According to r2SCAN with a full core hole, an O atom (neighbours Ga at 1.84 Å (which has 4 O), Zn at 1.89 Å (3 O), In at 2.09 Å (4 O); 2.82 Å from the defect) at an O vacancy (charge +2; the missing O was bonded to 1 In, 1 Ga and 1 Zn; nearest metals In at 2.3 Å, Zn at 2.4 Å, Ga at 2.7 Å, Zn at 2.9 Å and Zn at 3.5 Å) in amorphous InGaZnO4 of low density (4.75 g/cm³) (remark: such values missed their lab check; a learned potential made the glass; includes a lasting rearrangement of the glass) has an O K-edge XAS onset shift vs. the same atom in the defect-free structure of 0.25 eV and a defect-induced shift of the same atom's O K-edge absorption centroid of -0.06 eV.